Computed values

At the HSE06 hybrid DFT level, Al2Ga4PSb3As2 (P1) shows a Ga4Al2PAs5–Ga4Al2PSb5 mixing energy (R3 endmembers as reference) of 19.92 meV atom⁻¹.

At the HSE06 hybrid DFT level, Al2Ga4PSb4As (P1) shows a Ga4Al2PAs5–Ga4Al2PSb5 mixing energy (R3 endmembers as reference) of 3.267 meV atom⁻¹.